First-principles data

vdW-DF-cx run on Al5PAs4 [R3m, #160] finished: theoretical E_gap = 1.43 eV
PBE run on In3Al3PSb5 [P3m1, #156], lattice parameters set to Ga3Al3PSb5 values finished: theoretical E_gap = 0.00 eV
GW (G0W0@PBE) run on CsPbI2Br perovskite [P4/mmm, #123] finished: theoretical E_gap = 1.99 eV
LDA run on NiAgIn [P3m1, #156] finished: theoretical E_gap = 0.00 eV
PBEsol run on PdNi3GeSi3 [Pm], -2.25% biaxial strain in the (100) plane, other dimensions held finished: theoretical E_gap = 0.00 eV
SCAN run on nickel digermanide [Cmce, #64], +2% equibiaxial strain in (001) finished: theoretical E_gap = 0.00 eV
HSE03 run on rhombohedral lanthanum ferrite, opposite spins on successive (0001) layers finished: theoretical E_gap = 3.17 eV
TPSS run on WMo2S6, sheet finished: theoretical E_gap = 1.62 eV
r²SCAN+rVV10 run on Pb3MgO4 [P4/mmm, #123] finished: theoretical E_gap = 0.00 eV
PBEsol run on ZrV3N4 [Pm-3m], on the lattice of Hf3ZrN4 finished: theoretical E_gap = 0.00 eV
PBEsol run on Zn3GaAlO6 [R3m], -3% uniaxial strain along [0001] finished: theoretical E_gap = 1.41 eV
HSE06 run on γ-Ge3N4 [Fd-3m], +2% uniaxial strain along [110] finished: theoretical E_gap = 2.86 eV
SCAN run on FeCo2Ni [P2/m, #10] finished: theoretical E_gap = 0.00 eV
r²SCAN+rVV10 run on ZrNi3 [Pm-3m, #221] finished: theoretical E_gap = 0.00 eV
HSE06 run on Mn2AsBr [P3m1, #156], at p = 4 GPa finished: theoretical E_gap = 0.00 eV
PBEsol run on barium titanate [C2221, #20], +2.4% equibiaxial strain in (001) finished: theoretical E_gap = 2.03 eV; vs experimental value: BaTiO3 (P4mm): band gap 3.3 eV (n-type)